Calculated properties

| compound | space group | functional | net magnetization [Bohr magnetons per atom] |
|---|---|---|---|
| triclinic BaO3S2 | P-1 | r²SCAN+rVV10 | 0.00 |